Simulation summary

DFT (PBE) predicts that ScTe in P6₃/mmc, hexagonal (P63/mmc starting geometry) (remark: doubtful: it includes the strain energy of another functional's geometry) has an energy relative to the NiAs type structure of 12.87 meV/atom. PET-OMat-S (machine-learned potential) predicts that CrSe in F-43m has an energy relative to the NiAs type structure of 110.7 meV/atom. DFT (PBE) gives WN in P6₃mc, hexagonal (remark: doubtful: it includes the strain energy of another functional's geometry) an energy relative to the NiAs type structure of 106.1 meV/atom. GFN1-xTB (tight binding) predicts that wurtzite GaAs has an energy relative to the NiAs type structure of -251.4 meV/atom.